First-principles data

According to MACE-MPA-0 (machine-learned potential), RuCoNiGe₆ [P3m1] has a mean atomic volume of 16.1 Å³/atom.